When ScGaAlN3 (space group Imm2) is calculated with LDA, the calculated minimum direct band gap is 1.975 eV.
When MoFr2OI5 (space group I4mm) is calculated with PBEsol (remark: not the ground state), the magnetic moment is 0.1 μ_B/atom.